Calculated properties

* Sn substituting for Co at the Σ11 (113)[1-10] symmetric tilt grain boundary in fluorite CoSi2, 1.07 solute atoms per nm²: DFT (PBEsol) (remark: not checked against measurements) segregation energy relative to the equivalent site in bulk CoSi2 (negative if bound), most stable site -0.80 eV